Calculated properties

| Formula | Method | Remark | Result |
|---|---|---|---|
| amorphous Ge45Te55 | r2SCAN with HSE06's shift | a learned potential made the glass | refractive index at 1550 nm 4.724 |
| amorphous Zn52Sn37W11 oxide | r2SCAN | a learned potential made the glass | static dielectric constant 16.049 |